DFT results

compound, case, method, remark, internuclear distance r between the attacked silicon and the leaving hydrogen [Å], distance of the molecule's oxygen atom from the attacked silicon atom [Å], separation between the incoming molecule's O and the transferred H [Å], internuclear distance r between the leaving and transferred H atoms [Å]
amorphous hydrogenated silicon carbide (a-SiC:H) containing 42 at.% hydrogen (Si40C44H60 model), "reaction Si-H + H2O → Si-OH + H2 of one molecule with one Si-H bond, at one 1.49 Å bond picked for a low transition state, with the attacked Si bonded to H at 1.49, C at 1.86, C at 1.90 and C at 1.92 Å, and the leaving H to 1 Si, with the molecule beside it, before it reacts", r²SCAN+rVV10, the glass is a bond-switching model, 1.49, 3.79, 0.97, 3.16